First-principles data

With DD-PBE0, we obtain for oxygen interstitial (O_i) in a-InGaZnO₄ quenched at a rate of 270 K/ps (at a site where it rests at charge 0 as a peroxide ion, with O bonded to Ga at 1.98 Å, Ga at 2.12 Å, and O bonded to In at 2.09 Å, In at 2.22 Å) (remark: a learned potential made the glass; not checked against measurements, and a related check on crystals missed; a single hole may be bound too weakly; one site in one model; a lower form of another sort isn't counted) an effective electron–electron correlation energy U of -1.09 eV. Calculations on a-InGaZnO (In:Ga:Zn = 1:1:2) with one O atom replaced by N (O site, originally CN = 3 with r(O–Ga) = 1.79, 1.85 Å and r(O–Zn) = 1.94 Å) with DFT-r2SCAN (remark: a learned potential made the glass; not checked against measurements, and a related check on crystals missed; a single hole may be bound too weakly; one site in one model) yield an effective electron–electron correlation energy U of -0.21 eV. With DFT-r2SCAN, we obtain for interstitial H near the interface of amorphous Al2O3 on amorphous InGaZnO4 (4.5 Å into the amorphous InGaZnO4 from interface 1, bonded to 1 O at charge +1, bonded to 1 Ga at charge -1) (remark: one site in one model; the H stays a proton, with its electrons on the stack's own atoms; its depth differs with its charge; the same calculation in HSE06 missed its lab check) an effective correlation energy U_eff at charge state 0 of -4.30 eV. Calculations on interstitial C near the interface of SiO2 on the polar faces of 4H-SiC (2.4 Å into the 4H-SiC from interface 2, the C face, (000-1), of 4H-SiC against SiO2, bonded to 2 C at charge +2, bonded to 2 C + 2 Si at charge -2) with DFT-r2SCAN (remark: one site in one model; the same calculation in HSE06 missed its lab check) yield an effective correlation energy U_eff at charge state +1 of 0.30 eV, an effective correlation energy U_eff at charge state 0 of 1.32 eV and an effective correlation energy U_eff at charge state -1 of 0.50 eV. Calculations on near-interfacial H_i defect in an a-SiO₂/a-InGaZnO₄ stack (depth of 6.0 Å in amorphous SiO₂ from interface 2, 1 O neighbor(s) in charge state +1, 1 Si neighbor(s) in charge state -1) with DFT-r2SCAN (remark: one site in one model; its depth differs with its charge; the same calculation in HSE06 missed its lab check) yield an effective correlation energy U_eff at charge state 0 of -2.96 eV. Calculations on substitutional N on the O site in amorphous In-Zn-O (In:Zn = 1:2) (oxygen site, original nearest neighbors: Zn 1.88 Å, In 2.03 Å, In 2.05 Å) with DD-PBE0 (remark: a learned potential made the glass; not checked against measurements, and a related check on crystals missed; a single hole may be bound too weakly; one site in one model) yield an effective electron–electron correlation energy U of 0.06 eV. With DFT-HSE06, we obtain for an O vacancy near the interface of SiO₂ on a Si₀.₇₅Ge₀.₂₅(001) layer strained to the Si lattice (4.5 Å deep in the a-SiO₂ layer measured from interface 2, bonded to 2 Si) (remark: one site in one model; not converged with the cell's size; this method missed its lab check) an effective correlation energy U_eff at charge state +1 of -2.02 eV. With DD-PBE0, we obtain for O₂ as a molecular interstitial in an amorphous oxide with cation composition In:Ga = 1:1 (averaged over void-adjacent sites) (remark: a learned potential made the glass; not checked against measurements, and a related check on crystals missed) an effective electron–electron correlation energy U of 0.23 eV. Calculations on substitutional N on the O site in amorphous In-Zn-O (In:Zn = 1:1) (site: O, original neighbors: Zn 1.93 Å, Zn 1.95 Å, In 2.05 Å, Zn 2.18 Å) with DFT-HSE06 (remark: a learned potential made the glass; not checked against measurements, and a related check on crystals missed; a single hole may be bound too weakly; one site in one model) yield an effective electron–electron correlation energy U of -0.15 eV. Calculations on substitutional N on the O site in amorphous In-Ga-O (In:Ga = 3:1) (O site, original bond lengths 2.01 Å (Ga) and 2.07, 2.08, 2.28 Å (In)) with DFT-HSE06 (remark: a learned potential made the glass; not checked against measurements, and a related check on crystals missed; a single hole may be bound too weakly; one site in one model) yield an effective electron–electron correlation energy U of -0.63 eV.